DFT results

Within LAK on r2SCAN geometries, an In atom (bonded to 5 O; 3.90 Å from the defect) at an O vacancy holding one H (charge +1; as H on metal; the missing O was bonded to 3 In and 2 Zn; nearest metals Zn at 1.9 Å, In at 2.1 Å, In at 2.5 Å, In at 2.7 Å and Zn at 2.7 Å) in amorphous In-Zn oxide (In:Zn = 1:2) (remark: such values missed their lab check, which had only other elements; a learned potential made the glass) is found to have a C_Q (e²qQ/h) of ¹¹⁵In of 144 MHz.

Within HSE06 on r2SCAN geometries, an In atom (bonded to 6 O; 2.82 Å from the defect) at interstitial H (charge -1; as a hydroxyl; nearest metals Zn at 2.6 Å, Zn at 2.6 Å, In at 2.6 Å, In at 2.8 Å and In at 2.8 Å) in amorphous InGaZnO_x (In/Ga/Zn molar ratio 2/1/3) (remark: such values missed their lab check, which had only other elements; a learned potential made the glass; it may ionize in a larger cell; metals trap two of the electrons, and in HSE06 such forms are almost never as stable as charge +1; includes a lasting rearrangement of the glass) is found to have a C_Q (e²qQ/h) of ¹¹⁵In of 219 MHz.

An In atom (bonded to 5 O; 2.58 Å from the defect) at an O vacancy (charge +2; the missing O was bonded to 2 In and 1 Zn; nearest metals In at 2.4 Å, Zn at 2.5 Å, In at 2.6 Å, In at 3.3 Å and In at 3.6 Å) in amorphous InGaZnO_x (In/Ga/Zn molar ratio 10/1/1) was studied in HSE06 on r2SCAN geometries (remark: such values missed their lab check, which had only other elements; a learned potential made the glass; the structure isn't a minimum in HSE06; includes a lasting rearrangement of the glass), where its C_Q (e²qQ/h) of ¹¹⁵In equals 239 MHz.

An In atom (bonded to 6 O; 3.06 Å from the defect) at interstitial H (charge +1; as a hydroxyl; nearest metals Ga at 2.4 Å, Zn at 2.5 Å, In at 2.6 Å, In at 3.1 Å and Zn at 3.1 Å) in amorphous phase of InGaZnO4 (3 K/ps quench) was studied in LAK on r2SCAN geometries (remark: such values missed their lab check, which had only other elements; a learned potential made the glass), where its C_Q (e²qQ/h) of ¹¹⁵In equals -173 MHz.

An In atom (bonded to 6 O at 2.14 to 2.53 Å) in indium zinc oxide (amorphous, 1 In per 1 Zn) (defect-free, melt-quenched sample 7) was studied in LAK on r2SCAN geometries (remark: such values missed their lab check, which had only other elements; a learned potential made the glass), where its C_Q (e²qQ/h) of ¹¹⁵In equals 225 MHz.

An In atom (bonded to 4 O; to 5 O without the defect; 2.41 Å from the defect) at an O vacancy with one H 2.2 Å away (charge -1; as H on metal; the missing O was bonded to 2 In and 1 Zn; the metals nearest to the vacant site are In at 1.6 Å, Zn at 1.7 Å, In at 2.4 Å, Ga at 3.3 Å and In at 3.5 Å) in amorphous InGaZnO_x (In/Ga/Zn molar ratio 3/1/1) was studied in LAK on r2SCAN geometries (remark: such values missed their lab check, which had only other elements; a learned potential made the glass; it may ionize in a larger cell; metals trap two of the electrons, and in HSE06 such forms are almost never as stable as charge +1), where its C_Q (e²qQ/h) of ¹¹⁵In equals 357 MHz.

Within r2SCAN with semicore states, an In atom (bonded to 5 O at 2.11 to 2.24 Å) in amorphous In-Ga oxide (In:Ga = 2:1) (defect-free, quenched sample 3) (remark: such values missed their lab check, which had only other elements; a learned potential made the glass) is found to have a C_Q (e²qQ/h) of ¹¹⁵In of 160 MHz.

Within HSE06 on r2SCAN geometries, an In atom (bonded to 6 O; 3.34 Å from the defect) at an O vacancy with one H 3.4 Å away (charge -1; as H on metal; the missing O was bonded to 3 In and 1 Zn; the metals nearest to the vacant site are In at 1.7 Å, Zn at 2.0 Å, Zn at 2.2 Å, Zn at 2.7 Å and Zn at 3.0 Å) in amorphous In-Zn oxide (In:Zn = 1:3) (remark: such values missed their lab check, which had only other elements; a learned potential made the glass; it may ionize in a larger cell; metals trap two of the electrons, and in HSE06 such forms are almost never as stable as charge +1) is found to have a C_Q (e²qQ/h) of ¹¹⁵In of 149 MHz.

Within LAK on r2SCAN geometries, an In atom (bonded to 5 O; 3.04 Å from the defect) at interstitial H (charge -1; as a hydroxyl; nearest metals Zn at 2.3 Å, Zn at 2.4 Å, Zn at 2.7 Å, In at 2.7 Å and In at 3.0 Å) in amorphous In-Zn oxide (In:Zn = 2:1) (remark: such values missed their lab check, which had only other elements; a learned potential made the glass; it may ionize in a larger cell; metals trap two of the electrons, and in HSE06 such forms are almost never as stable as charge +1) is found to have a C_Q (e²qQ/h) of ¹¹⁵In of -191 MHz.

An In atom (bonded to 6 O; 3.85 Å from the defect) at an O vacancy holding two H (charge 0; as two H on metals; the missing O was bonded to 2 In and 1 Ga; nearest metals Ga at 2.0 Å, In at 2.0 Å, In at 2.2 Å, Ga at 3.2 Å and Ga at 3.4 Å) in amorphous InGaZnO_x (In/Ga/Zn molar ratio 3/2/1) was studied in DFT (r2SCAN) (remark: such values missed their lab check, which had only other elements; a learned potential made the glass), where its C_Q (e²qQ/h) of ¹¹⁵In equals -118 MHz and its η (EFG) equals 0.09.

An In atom (bonded to 5 O; 3.84 Å from the defect) at interstitial H (charge -1; as a hydroxyl; nearest metals In at 2.4 Å, Ga at 2.6 Å, In at 2.6 Å, In at 2.7 Å and In at 2.8 Å) in amorphous In-Ga oxide (In:Ga = 3:1) was studied in DFT (r2SCAN) (remark: such values missed their lab check, which had only other elements; a learned potential made the glass; it may ionize in a larger cell; metals trap two of the electrons, and in HSE06 such forms are almost never as stable as charge +1), where its C_Q (e²qQ/h) of ¹¹⁵In equals 206 MHz and its η (EFG) equals 0.69.

Within LAK on r2SCAN geometries, an In atom (bonded to 6 O at 2.10 to 2.47 Å) in indium zinc oxide (amorphous, 5 In per 1 Zn) (defect-free, melt-quenched sample 7) (remark: such values missed their lab check, which had only other elements; a learned potential made the glass) is found to have a C_Q (e²qQ/h) of ¹¹⁵In of 160 MHz.

An In atom (bonded to 5 O at 2.09 to 2.20 Å) in indium gallium oxide (amorphous, 1 In per 2 Ga) (defect-free, melt-quenched sample 7) was studied in LAK on r2SCAN geometries (remark: such values missed their lab check, which had only other elements; a learned potential made the glass), where its C_Q (e²qQ/h) of ¹¹⁵In equals -54 MHz.

An In atom (bonded to 5 O; to 6 O without the defect; 2.43 Å from the defect) at an O vacancy holding one H (charge +1; as H on metal; the missing O was bonded to 1 In, 1 Ga and 2 Zn; nearest metals Zn at 1.9 Å, Zn at 2.0 Å, Ga at 2.1 Å, In at 2.4 Å and In at 3.3 Å) in amorphous InGaZnO_x (In/Ga/Zn molar ratio 2/3/1) was studied in DFT (r2SCAN) (remark: such values missed their lab check, which had only other elements; a learned potential made the glass), where its C_Q (e²qQ/h) of ¹¹⁵In equals -417 MHz and its η (EFG) equals 0.87.

An In atom (bonded to 6 O at 2.11 to 2.44 Å) in indium zinc oxide (amorphous, 1 In per 5 Zn) (defect-free, melt-quenched sample 5) was studied in LAK on r2SCAN geometries (remark: such values missed their lab check, which had only other elements; a learned potential made the glass), where its C_Q (e²qQ/h) of ¹¹⁵In equals 116 MHz.

An In atom (bonded to 5 O and 1 H; to 6 O without the defect; 2.37 Å from the defect) at an O vacancy holding two H (charge +2; as one H on metal and a hydroxyl; the missing O was bonded to 2 In and 2 Zn; nearest metals Zn at 1.9 Å, In at 2.2 Å, In at 2.5 Å, Zn at 2.6 Å and Ga at 3.3 Å) in amorphous InGaZnO_x (In/Ga/Zn molar ratio 1/1/2) was studied in LAK on r2SCAN geometries (remark: such values missed their lab check, which had only other elements; a learned potential made the glass), where its C_Q (e²qQ/h) of ¹¹⁵In equals 142 MHz.